DFT results

r²SCAN+rVV10 gives ZrMnAl (space group Amm2) a transport spin polarisation P_t of 37 %, a root-mean-square band velocity at E_F of 2.28 10⁵ m/s, a minimum plasma energy ħω_p over all directions of 1.79 eV, a resistivity scaling figure of merit ρ_0 × λ of 27.7 10⁻¹⁶ Ω m², a ρλ along the best axis of 24.9 10⁻¹⁶ Ω m² and a resistivity–mean free path product along the least favorable axis of 34.2 10⁻¹⁶ Ω m².